DFT results

At the r2SCAN level, Pt₄SrSb₆ (C2/c, #15) shows an E_form of -0.70 eV atom⁻¹.

According to r2SCAN, Hf3Sn (Pm-3m) has an E_form of -0.26 eV atom⁻¹.

According to PBEsol, Cs2AgPbBr5Cl (I4mm) has an E_form of -1.26 eV atom⁻¹.

According to PET-OMat-S (machine-learned potential), GaMnTaC (P-6m2, #187) has an E_form of -0.33 eV atom⁻¹.

According to r2SCAN, SnCd₄Te₅ (Imm2, #44) has an E_form of -0.43 eV atom⁻¹.

At the HSE06 level, Rb2NbBr2I4 (I4/mmm) (remark: doubtful: it includes the strain energy of another functional's geometry) shows an E_form of -1.22 eV atom⁻¹.

According to MACE-MPA-0 (machine-learned potential), Ag₂CoSc₃ (P4/mmm, #123) has an E_form of -0.30 eV atom⁻¹.

According to PBEsol, InNi₃Sc₄ (R-3m, #166) has an E_form of -0.45 eV atom⁻¹.

According to optB88-vdW, HgCs (Pm-3m, #221) has an E_form of -0.26 eV atom⁻¹.

According to HSE06, Pd₇Au₃ (C2/m, #12) has an E_form of -0.09 eV atom⁻¹.

At the PET-OMat-S (machine-learned potential) level, Ti3ZrBi2P2 (P3m1) shows an E_form of -0.79 eV atom⁻¹.

At the OFR2 level, Sn₂CuAg₃ (Amm2, #38) (remark: doubtful: it includes the strain energy of another functional's geometry) shows an E_form of 0.09 eV atom⁻¹.

According to PET-OMAD-S (machine-learned potential), Bi₄Pd₄TiHf₂ (Pm, #6) has an E_form of -0.40 eV atom⁻¹.

At the AM05 level, Ag₅HCl₄ (I4/mmm, #139) (remark: doubtful: it includes the strain energy of another functional's geometry) shows an E_form of -0.17 eV atom⁻¹.

At the SevenNet-0 (machine-learned potential) level, Ni₃Ru₅ (Cmmm, #65) shows an E_form of 0.13 eV atom⁻¹.

At the N12 level, Cu₃InSe₂ (C2/m, #12) (remark: doubtful: it includes the strain energy of another functional's geometry) shows an E_form of -0.14 eV atom⁻¹.

According to PET-OMat-S (machine-learned potential), Ga₂AgAu₂La (P-3m1, #164) has an E_form of -0.54 eV atom⁻¹.

At the PBEsol level, AcCsSe₂ (P6₃/mmc, #194) shows an E_form of -1.79 eV atom⁻¹.

At the RPA@r2SCAN level, CrVO₂ (R-3m, #166) (remark: not the ground state; doubtful: it includes the strain energy of another functional's geometry) shows an E_form of -1.65 eV atom⁻¹.

According to HSE06, Mo₆TaZr (Amm2, #38) has an E_form of -0.03 eV atom⁻¹.

According to r2SCAN, BaAs2O6 (C2/c) has an E_form of -1.94 eV atom⁻¹.

According to SevenNet-l3i5 (machine-learned potential), Co₃Cr₂ (I4/mmm, #139) has an E_form of -0.03 eV atom⁻¹.

According to r2SCAN, Ni3Au2Ga2 (R-3m) has an E_form of -0.19 eV atom⁻¹.

According to optPBE-vdW, CrNi12Sn3 (P4/mmm) (remark: doubtful: it includes the strain energy of another functional's geometry) has an E_form of -0.09 eV atom⁻¹.

At the optB86b-vdW level, HfSnPtS6 (P-31c) (remark: doubtful: it includes the strain energy of another functional's geometry) shows an E_form of -0.87 eV atom⁻¹.

According to PET-OMat-S (machine-learned potential), Zn₄Cd₂Mg₆Te₃S₉ (Pm, #6) has an E_form of -0.90 eV atom⁻¹.

According to PBEsol, Pt₅FeV₂ (Cmmm, #65) (remark: doubtful) has an E_form of -0.46 eV atom⁻¹.

At the r2SCAN level, Hg₂MgS₃ (Cc, #9) shows an E_form of -0.67 eV atom⁻¹.

At the SevenNet-0 (machine-learned potential) level, Zn₃Mg₂Se₃Te₂ (R3m, #160) shows an E_form of -0.79 eV atom⁻¹.

At the PET-OMat-S (machine-learned potential) level, Zn₅MgSeTe₅ (P3m1, #156) shows an E_form of -0.60 eV atom⁻¹.

According to PBEsol+D3, carbon dioxide (P4₂/mnm, #136) has an E_form of -1.20 eV atom⁻¹.

At the r2SCAN level, BiNb₂N₆ (C2/m, #12) shows an E_form of 0.43 eV atom⁻¹.